Task: estimate the r2SCAN+rVV10 result for a single Bi atom adsorbed on Ag(111).
Answer: nearest-neighbour distance to Ag at the saddle point for the most facile hop 2.74 Å, elevation above the unadsorbed surface's outermost atom at the activated state of the easiest hop 2.15 Å, Bader charge at the transition state for the most favourable hop 0.09 e and size of the adatom's Hirshfeld spin moment at the activated state of the easiest hop 0.00 μB